Computed values

Ta2Si(101) on CaO(100) by r2SCAN+rVV10 (remark: this method failed a lab check: work of separation) → work of separation 1.16 J m-2
cubic ZnS(100) on Ta3N5(110) by r2SCAN+rVV10 → work of separation 1.03 J m-2, minimum distance across the interface d_min 1.97 Å, dipole potential step across the interface 0.590 eV
V(110) on CaZrO3(001) (orthorhombic perovskite structure) by r2SCAN+rVV10 with HSE06 band edges → φBn 0.831 eV
Fm-3m NaCl(100) on C2/m Al2O3(100) by r2SCAN+rVV10 → work of separation 0.275 J m-2, minimum distance across the interface d_min 2.84 Å, dipole potential step across the interface -0.357 eV
InP/Cd0.625Mg0.375S, pseudomorphic on InP(110) by HSE06 + SOC → Ev(InP) - Ev(Cd0.625Mg0.375S) 1.22 eV, calculated band gap of InP 1.38 eV, calculated band gap of Cd0.625Mg0.375S 2.69 eV
Dy(10-10) on KMgF3(100) by r2SCAN+rVV10 (remark: this method failed a lab check: work of separation) → work of separation 0.836 J m-2
Rh(111) on LiTaO3(10−10) (lithium niobate structure) by r2SCAN+rVV10 → separation between the metal and substrate slabs 2.05 Å
hexagonal MoS2(0001) on rhombohedral LaAlO3(10-14), lattice match 3 by r2SCAN+rVV10 → work of separation 0.387 J m-2, minimum distance across the interface d_min 2.87 Å, dipole potential step across the interface 0.0134 eV